Computed values

TlCuO in Pnma, (100) surface by r2SCAN -> ionization potential (IP) 4.11 eV